HSE06 on r2SCAN geometries run on non-crystalline InGaZnO4, O atom (bonded to 2 In and 2 Zn; 3.60 Å from the defect) at interstitial H (charge -1; as a hydroxyl; nearest metals Ga at 2.7 Å, In at 2.8 Å, In at 2.8 Å, Zn at 2.9 Å and In at 2.9 Å) (remark: such values missed their lab check; a learned potential made the glass; it may ionize in a larger cell; metals trap two of the electrons, and in HSE06 such forms are almost never as stable as charge +1) finished: C_Q(¹⁷O) = 2.26 MHz